Simulation summary

| crystal | space group | case | theory | remark | result |
|---|---|---|---|---|---|
| NaLaMgTeO6 | P21/m | - | the study of doping limits (r²SCAN+rVV10, against HSE06's band edges) | - | n-type doping limit below the conduction-band bottom 1.30 eV; p-type doping limit above the valence-band top 2.03 eV |
| Ga11CoSe30 | P1 | - | r²SCAN+rVV10 | the magnetic order is undecided | magnetic moment 0.05 μB/atom |
| BeCdTe2 | Pna2_1 | Li at an interstitial site | r²SCAN+rVV10 | - | volume that one added Li atom takes up 10.0 Å³; change of the cell's net moment with one Li atom added 0.00 μB |
| NbCsN2 | Pbca | - | DFT (r2SCAN) | - | density 4.98 g/cm³; energy above competing phases -236 meV/atom; cohesive energy 5.18 eV/atom |
| ordered PbTe0.8Se0.2 | I4/mmm | - | HSE06 with spin-orbit coupling where it matters, at 300 K | - | density-of-states mass of the holes in HSE06 0.21 mₑ |
| NaScGe2O6 | C2/c | - | DFT (r2SCAN) | - | shear modulus 49 GPa; Young's modulus 122 GPa |
| lanthanum(III) tungstate | C2/c | - | hybrid DFT (HSE06) | - | calculated least direct gap 5.43 eV |
| HgGa4As4S | R3m | - | derived from HSE06, and from the study of doping limits (r²SCAN, against HSE06's band edges) | - | span between the two doping limits 0.52 eV |
| ZnPdPt2O6 | Cmmm | (110) surface | DFT (r2SCAN) | may be polar | surface energy 1.77 J/m2 |
| alpha-copper gallium oxide | - | - | DD-r²SCANH with spin-orbit coupling | - | excess of the least direct gap over the band gap by DD-r2SCANH 1.31 eV |
| IrYbSb | Pnma | - | the RPA on formation and cohesion (on r²SCAN's orbitals) | - | formation energy by the RPA -0.82 eV per atom; cohesive energy by the RPA 4.68 eV per atom |
| ZrAg2Sr2S5 | C2/m | - | DFT (r2SCAN) | - | magnetic moment 0.00 μB/atom |